Simulation summary

We ran BLYP on the (110) surface of MgScRhZn [F-43m] (11.3 Å film) (remark: doubtful: it includes the strain energy of another functional's geometry) and found that its specific surface energy is 0.81 J m-2.
We ran r2SCAN on the (101) surface of Sr2Ag [I4/mcm] (10.5 Å film) and found that its specific surface energy is 0.45 J m-2.
We ran PBEsol on a (010) slab of TaW3Mo4 [No. 71] (6.7 Å film) and found that its specific surface energy is 3.37 J m-2.
When a (110) slab of Mg2Sc2MnS6 [No. 12] (10.4 Å film) is calculated with PET-OMat-S (machine-learned potential), the specific surface energy is 0.64 J m-2.
We ran SevenNet-0 (machine-learned potential) on the (001) surface of Sr2CaAu [Pnma] (10.7 Å film) and found that its specific surface energy is 0.29 J m-2.
When a (110) slab of Cs2MnCl6 [No. 225] (3.6 Å film) is calculated with SevenNet-0 (machine-learned potential), the specific surface energy is 0.12 J m-2.
When the (110) surface of MnNiN2 [I-42d] (9.0 Å film) is calculated with HSEsol (remark: doubtful: it includes the strain energy of another functional's geometry), the specific surface energy is 1.30 J m-2.
When a (110) slab of CaLa [No. 129] (10.5 Å film) is calculated with r2SCAN, the specific surface energy is 0.63 J m-2.
When the (110) surface of AgCuSn [F-43m] (8.6 Å film) is calculated with PET-MAD-S 1.6 (machine-learned potential), the specific surface energy is 0.92 J m-2.
We ran MACE-MPA-0 (machine-learned potential) on a (100) slab of CaMnFeSi2 [No. 119] (5.8 Å film) and found that its specific surface energy is 1.53 J m-2.
When a (110) slab of Ag3Cu7 [No. 123] (8.0 Å film) is calculated with EAM (force field), the specific surface energy is 1.13 J m-2.
We ran HSE06 on a (010) slab of WMo4Ge10 [No. 69] (8.2 Å film) (remark: doubtful: it includes the strain energy of another functional's geometry) and found that its specific surface energy is 1.75 J m-2.